interstitial H in a non-crystalline In-Ga-Zn mixed oxide (In:Ga:Zn = 1:1:4 by moles of metal), average over sites
functional: HISS
remark: a learned potential made the glass; not checked against measurements; some of its traps are shallow in r2SCAN, and may ionise in a larger cell
total energy of the O–H configuration with two electrons trapped nearby minus that of the hydride, both at charge -1: -0.34 eV

(0001) face of ruthenium with 25% of its hcp hollows filled by oxygen in a 2×2 superstructure, C atom (bonded to 2 O and C) of intact adsorbed EtCOOH, surface coverage 0.99 nm⁻²
functional: RPBE ΔSCF on r²SCAN+rVV10 geometries
remark: its lab check passed, but had no case like this
C 1s BE (vs. E_F, one-point calibration to experiment): 287.36 eV

scission of NH3* into NH2* and H* on Si-terminated MnP-type RhSi(011) (cell axes ordered b < a < c)
functional: RPBE//rev-vdW-DF2
remark: not checked against measurements
energy change of the surface reaction, each species adsorbed on its own: -0.06 eV

the reaction N2O* → NO* + N* on Cu(111)
functional: r²SCAN+rVV10//rev-vdW-DF2
remark: not checked against measurements
energy change of the surface reaction, each species adsorbed on its own: 0.58 eV

the aqueous oxidation of the Ge-Si bond of Ge(SiH3)(OH)2-SiH3 (a cluster model of SiGe) by HO2⁻, 4 further explicit waters, etchant at 1 mol/L, multistep oxidation
functional: ωB97M-V/SMD//B3LYP-D4
remark: this method missed its lab check; ωB97M-V's barriers for Ge and SiGe are far above those from measured etch rates
activation free energy at 25 °C (largest rise from the reactants or any earlier minimum): 17.3 kJ/mol
log₁₀(k_TST/s⁻¹) per bond (25 °C, [etchant] = 1 M): 9.8
log_10 of the second-order transition-state theory rate constant per bond in M⁻¹ s⁻¹ (25 °C, dilute limit): 9.8

TiSi (Pnma, No. 62), random distribution of interstitial oxygen, defect-to-lattice-site ratio 3.1:100
functional: r²SCAN on PBEsol geometries
approximate relative contribution of titanium to the PDOS at E_F: 94 %
approximate relative contribution of silicon to the PDOS at E_F: 5 %
approximate relative contribution of oxygen to the PDOS at E_F: 1 %

a-GaZnO (Ga:Zn = 1:2), metal with a share of the trapped electrons at an O vacancy (charge 0)
functional: HSE06 ΔSCF on r²SCAN geometries
remark: not checked against measurements; a learned potential made the glass
Zn 2p XPS binding-energy shift from the element's average in the defect-free film (mean over 4 Zn-occupied sites): -0.09 eV
lowest Zn 2p binding energy shift among 4 Zn sites with respect to the Zn average in the defect-free film: -0.42 eV
Zn 2p core-level shift (CLS) from the mean Zn 2p BE of the defect-free film, maximum across the 4 sites that are Zn: 0.36 eV
Zn 2p ΔBE spread (1σ over the 4 selected sites that are Zn): 0.34 eV

ZnO
functional: PBEsol (partly with r²SCAN force constants)
frequency of the highest phonon mode: 16.5 THz
compressional wave speed averaged over propagation directions: 5.96 km/s

amorphous In-Ga-Zn-O (In:Ga:Zn = 2:1:1), Ga atom (bonded to 4 O; 2.56 Å from the defect) at an O vacancy (charge +2; the missing O was bonded to 1 In and 2 Ga; nearest metals Ga at 2.3 Å, In at 2.5 Å, Ga at 2.6 Å, In at 3.1 Å and In at 3.6 Å)
functional: DFT (r2SCAN)
remark: such values missed their lab check; a learned potential made the glass
⁷¹Ga C_Q: 22.7 MHz
η_Q: 0.59

a-GaZnO (Ga:Zn = 2:1), Ga atom (bonded to 5 O; 3.28 Å from the defect) at an O vacancy holding two H (charge 0; as two H on metals; the missing O was bonded to 3 Ga; nearest metals Ga at 1.9 Å, Ga at 2.0 Å, Ga at 2.4 Å, Ga at 3.3 Å and Ga at 3.4 Å)
functional: HSE06 on r²SCAN geometries
remark: such values missed their lab check; a learned potential made the glass
⁷¹Ga C_Q: -17.6 MHz

electron-impact dissociative attachment of CFBrI2 gas forming CBrI2 and F⁻
functional: r²SCAN-D4//ωB97X-D3(BJ)
remark: not checked against measurements
thermodynamic threshold energy at 0 K: 0.90 eV

a-Si3N4 with 4.3 NH2/nm² and 4.3 NH/nm², full inhibitor layer of iodoethane (bound by EtI + H* → C2H5* + HI), lateral cell area 1.16 nm², 5.2 molecules per square nanometre
functional: r²SCAN+rVV10
remark: one patch of a glass that a learned potential made; the full layer is unfavourable at 200 °C and 100 Pa; the slab has a lower form; this layer may not form
slab HOMO energy vs. vacuum: -4.63 eV
slab CBM position on the absolute (vacuum) energy scale: -0.58 eV

loss of OH from SiF3(OH) to give SiF3 in the gas phase
functional: CCSD(T)//ωB97X-D3(BJ)
remark: not checked against measurements
bond dissociation energy (BDE) at 0 K: 6.00 eV

aqueous cleavage of the Si-N bond of Si(SiH3)(NH2)2-NHSiH3 (a cluster model of silicon-rich nitride) by OH⁻, associative pathway, 3 additional explicit waters, etchant concentration 1 mol/L
functional: r²SCAN-D4/SMD//B3LYP-D4
remark: this method missed its lab check
Gibbs free energy of association of the separated reactants into the reactant complex at 25 °C: 26.7 kJ/mol
ΔG‡(TS1) vs. separated reactants (Si–O formation, 25 °C): 45.8 kJ/mol
ΔG_IM relative to the sum of the isolated reactants (adduct intermediate, T = 25 °C): 20.5 kJ/mol
G_rel of transition state 2 (H transfer and Si–N bond rupture, 25 °C, zero at the isolated reactants): 39.9 kJ/mol
free energy of the product complex with respect to the isolated reactants at 25 °C: -30.1 kJ/mol

Si(100)-(2×1), with one OH and one H on each dimer, and every OH on the same side of the row, recoil ejection of H from the surface, momentum imparted along the outward normal to the topmost atom, H, held to the surface by 1 H-O bond, 1.18 nm² surface cell at 0 K
functional: HSE06 on r²SCAN geometries
remark: the same calculation in r2SCAN missed its lab check on differences between elements' cohesive energies
energy required to fully detach neutral H without re-optimisation of any atomic positions: 4.79 eV

initially bare NiAl(110), after adsorbing 8.7 Cl per nm², reaction 1/2 Cl2(g) → Cl(surface), 0.92 nm² cell
functional: r²SCAN+rVV10
remark: this method missed its lab check
average ΔE of reaction over the coverage range from zero to the present coverage: -2.22 eV
mean energy change of the reaction on going from 4.3 nm⁻² to this coverage: -2.29 eV

an isolated pair of neutral Ti and Tl atoms, lowest electronic state found, relative to the separate atoms
functional: scalar-relativistic ωB97M-V
remark: not checked against measurements; lacks spin-orbit coupling, which matters here
interaction energy at a separation of 1 Å: 181.6 eV
interaction energy at a separation of 1.1 Å: 120.1 eV
interaction energy at a separation of 1.2 Å: 80.80 eV
interaction energy at a separation of 1.3 Å: 54.86 eV
interaction energy at a separation of 1.4 Å: 37.50 eV
interaction energy at a separation of 1.5 Å: 25.77 eV

5-layer stack of GaSe in AbbA BccB AbbA BccB AbbA stacking, stacking listed bottom to top, anions in uppercase
functional: r²SCAN+rVV10
separation of the closest atomic planes of layers 1 and 2 (numbered bottom to top): 3.303 angstrom
separation of the closest atomic planes of layers 2 and 3 (numbered bottom to top): 3.295 angstrom
separation of the closest atomic planes of layers 3 and 4 (numbered bottom to top): 3.295 angstrom
separation of the closest atomic planes of layers 4 and 5 (numbered bottom to top): 3.303 angstrom

InSb, Ti_In center, chemical potentials referenced to the elemental phases
functional: r²SCAN+rVV10 with HSE06 band edges
remark: an unsure finite-size correction; not checked against measurements
formation energy (E_F = E_g/2): 0.68 eV
most stable charge state with the Fermi level at midgap: 1 e

product complex of the gas-phase silylation Cu(acac)2 + SiH4 → Cu(SiH3)(acac) + Hacac, doublet; Hacac: acetylacetone (enol), acac: acetylacetonate
functional: PW6B95-D3(BJ)//ωB97X-D3(BJ)
remark: not checked against measurements
H(298 K) − ΣH(free reactants, 298 K): 69.8 kJ/mol

O vacancy occupied by a single H atom in amorphous In-Ga-Zn-O (In:Ga:Zn = 4:1:1), average over sites
functional: r²SCAN + transition-state theory
remark: a learned potential made the glass; not checked against measurements; in r2SCAN it would probably ionise first at some sites
lg(k/s⁻¹) for the lowest-barrier H jump from metal to metal at 100 °C in charge state +1: -7.5
lg(k/s⁻¹) for the lowest-barrier H jump from metal to metal at 250 °C in charge state +1: -1.5
lg(k/s⁻¹) for the lowest-barrier H jump from metal to metal at 400 °C in charge state +1: 1.8

amorphous InGaZnO4 with a low mass density of 5.53 g cm⁻³, O atom (bonded to 2 In, 1 Ga and 1 Zn at 1.90 to 2.22 Å), quenched structure 6, no defects
functional: LAK on r²SCAN geometries
remark: such values missed their lab check; a learned potential made the glass
¹⁷O quadrupolar coupling constant C_Q: 2.56 MHz

Rh(CH2CHCH2)3 on the (111) surface of rhodium precovered with 5.1 hydrogen atoms per nm², periodic surface cell of 1.57 square nanometres
functional: RPBE//rev-vdW-DF2
remark: the same calculation in rev-vdW-DF2 missed its lab check on clean surfaces; it may split as it lands
change in adsorption energy relative to the clean surface (positive = weaker binding): 0.04 eV

zinc blende GaN co-doped with 25% Ca and 12.5% Ta on the cation sites, stress-free, Ga30Ca12Ta6N48 SQS supercell, one configuration
functional: HSE06 on r²SCAN+rVV10 geometries
remark: not checked against measurements
valence band offset relative to the wurtzite phase (anion-aligned): 0.00 eV
CBM relative to wurtzite CBM (aligned at the anions): -0.19 eV

AlN, Cl_N center, charge state 0, optimized geometry with off-center Cl, 1E20 defects/cc, directional average
functional: PBEsol (partly with r²SCAN force constants) + T-matrix and Boltzmann transport
remark: the same calculation in r2SCAN missed its lab check; the change in the bonds probably reaches beyond the atoms calculated
κ_L (300 K, boundary MFP 20 nm): 23.1 W/m·K
κ_L (300 K, boundary MFP 100 nm): 40.5 W/m·K
κ_L (300 K, boundary MFP 1000 nm): 56.3 W/m·K

N on O's site in amorphous In2O3, at an O site originally bonded to In at 2.02 Å, In at 2.10 Å, In at 2.16 Å
functional: HSE06 (relaxed in HSE06)
remark: a learned potential made the glass; not checked against measurements, and a related check on crystals missed; the RPA puts such levels lower in energy; one site in one model
E_c − ε(+/−): 0.21 eV

reaction SiClI2* → SiClI* + I* on Ru/Si-terminated CsCl-type RuSi(110)
functional: r²SCAN+rVV10//rev-vdW-DF2
remark: the same calculation in rev-vdW-DF2 missed its lab check
activation energy from the adsorbed reactant: 0.49 eV

Ga2O3 in the amorphous phase, Ga atom (neighbours O at 1.89 and 1.92 Å; H at 1.58 Å; nearest metal Ga at 3.03 Å; 1.2 Å from the defect) with the most spin in its sphere at an O vacancy holding one H (charge 0; as H on metal; the missing O was bonded to 2 Ga; nearest metals Ga at 1.2 Å, Ga at 2.2 Å, Ga at 3.2 Å, Ga at 3.5 Å and Ga at 3.5 Å)
functional: LAK on r²SCAN geometries
remark: not checked against measurements; a learned potential made the glass; the isotropic part lacks core polarization; this form is never the stable one in HSE06
isotropic hyperfine parameter for ⁶⁹Ga: 1568 MHz
⁶⁹Ga hyperfine tensor eigenvalue closest to zero: 1462 MHz
gallium-69 principal hyperfine parameter A of intermediate magnitude: 1470 MHz
principal value of A(⁶⁹Ga) with the largest magnitude: 1770 MHz

the aqueous cleavage of the Ge-H bond of GeH2(SiH3)-H (a cluster model of SiGe) by HF, 3 further explicit waters, etchant at 1 mol/L, direct path with no adduct
functional: ωB97M-V/SMD//B3LYP-D4
remark: this method missed its lab check; the change with temperature is unreliable; ωB97M-V's barriers for Ge and SiGe are far above those from measured etch rates
activation free energy at 80 °C (largest rise from the reactants or any earlier minimum): 155.4 kJ/mol
log₁₀(k_TST/s⁻¹) per bond (80 °C, [etchant] = 1 M): -10.1

Nb (Im-3m, No. 229), freestanding 0.67 nm thick membrane with (111) surface orientation, made, conduction along [10-1] at 300 K, 7 atomic planes thick
functional: RPBE on rescaled r²SCAN geometries
remark: not checked against measurements; functionals differ widely on its moments
ballistic conductance normalised to width: 5.93 G₀/nm
specific ballistic conductance G_b/A: 0.680 ×10¹⁵ S/m²
ratio of ballistic conductance per cross-sectional area to that of the bulk: 0.371
conductivity normalised by its bulk value at the same constant τ: 0.210

BuPO3H2 adsorbed on bare TiN(100), coverage 0.56 per nm², reacted: split into C4H10PO3 (on Ti) and H (on Ti), 1 O-H bond opened
functional: vdW-DF2
remark: the same calculation in r2SCAN+rVV10 missed its lab check; other products may be lower
energy of reactive adsorption from the gas phase, negative for exothermic adsorption: -3.10 eV

gaseous NbCl5, 10 Pa diluted in 100 Pa N2
functional: unimolecular rate theory on ωB97M(2)//PBE0-D3(BJ)
remark: the same calculation in ωB97M-V missed its lab check on main-group rates
lg(k_upper / s⁻¹) at 100 °C, one-step unimolecular decomposition, sum over channels: -21.7
lg(k_upper / s⁻¹) at 200 °C, one-step unimolecular decomposition, sum over channels: -13.5
lg(k_upper / s⁻¹) at 300 °C, one-step unimolecular decomposition, sum over channels: -8.3
lg(k_upper / s⁻¹) at 400 °C, one-step unimolecular decomposition, sum over channels: -4.8
temperature for an upper-limit total one-step unimolecular decomposition rate of 0.01 s⁻¹: 525 °C